Formula  Symmetry  Functional  Absorption cross section per unit volume of a small sphere in water from 400 to 700 nm [μm²/μm³]  Absorption cross section per unit volume of a small sphere in water from 700 to 1350 nm [μm²/μm³]
Ti4Ir3Zn  Fmmm  DFT (r2SCAN)  12  4.2
orthorhombic InMg2Ba3  #65  DFT (r2SCAN)  31  8.3